formula, space group, system, theory, remark, result
Nb2TiSiC4, P3m1, under uniaxial strain of +1.6% in the [11-20] direction, SevenNet-l3i5 (machine-learned potential), -, lowest optical phonon at the zone centre (negative if imaginary) 85.63 cm⁻¹
TaNbCo6, Fm-3m, -, r2SCAN+rVV10, -, energy of formation 0.0 eV per atom
BaMg2InGa, I4mm, -, PBEsol, -, "resistivity times mean free path, ρλ (in the basal plane) 19.62 10⁻¹⁶ Ω m²; resistivity times mean free path, ρλ (along c) 14.04 10⁻¹⁶ Ω m²; Poisson's ratio (Hill average) 0.224; longitudinal speed of sound in a polycrystal 4.040 km/s; transverse speed of sound in a polycrystal 2.410 km/s; elastic Debye temperature 264.7 K"
LaNi2B2, C2/c, -, MACE-MPA-0 (machine-learned potential), -, lowest optical phonon at the zone centre (negative if imaginary) 91.45 cm⁻¹
SbPS, P1, -, rVV10, -, volume 27 Å³ per atom
Mg2CdZnTe4, Cm, -, DD-RSH-CAM, -, calculated band gap 2.7 eV
CrCo4, I4/m, -, PET-OMat-S (machine-learned potential), -, volume 11 Å³ per atom
Ti3HfC2N2, Cmmm, -, GFN1-xTB (tight binding), -, bulk modulus 221 GPa
CdHg4SeTe4, R3m, "+4.5% (11-20) biaxial strain, out-of-plane dimension fixed", SevenNet-l3i5 (machine-learned potential), -, lowest optical phonon at the zone centre (negative if imaginary) 17.34 cm⁻¹
NaSr2Nb3O10, P4/mmm, -, r2SCAN, -, lowest optical phonon at the zone centre (negative if imaginary) -115.5 cm⁻¹; mean electronic relative permittivity 4.113; long-wavelength refractive index (mean over directions) 2.028; birefringence (extraordinary less ordinary index) -0.195
silver thioaluminate, R-3m, -, AFQMC, -, cohesive energy 4.017 eV/atom
ZrNi3Si2, P6/mmm, -, PBEsol, -, elastic constant C13 130.4 GPa; elastic constant C33 406.3 GPa; elastic constant C44 98.42 GPa; largest spin moment on one atom 0.165 μB; Poisson's ratio (Hill average) 0.285; longitudinal speed of sound in a polycrystal 6.826 km/s
Y2GeS, R-3m, -, PET-OMAD-S (machine-learned potential), -, energy of formation -1.6 eV per atom
Ca2GeSiN4, I-4, -, MN12-SX, -, calculated band gap 5.1 eV
CdAl2SeTe3, P1, -, HSE06, doubtful, hole mass (harmonic mean over directions) 0.707 m_e
Zn4SSe2Te, Pmm2, -, PET-OMAD-S (machine-learned potential), -, lowest optical phonon at the zone centre (negative if imaginary) 50.17 cm⁻¹; mean lattice thermal conductivity at 300 K 11.16 W/(m K); mean lattice thermal conductivity at 300 K with a single isotope of each element 11.59 W/(m K)